Calculated properties

* baddeleyite (zirconia), Cl_O–N_O pair, q = +3, S = 1/2, 3-fold and 3-fold coordinated O sites with mean Zr–O distances of 2.09 and 2.09 Å, approximate C1 symmetry: DFT-HSE06 sum of Cl atomic spin populations 0.01 electrons, sum of N atomic spin populations 0.77 electrons, sum of O atomic spin populations 0.22 electrons, sum of Zr atomic spin populations 0.01 electrons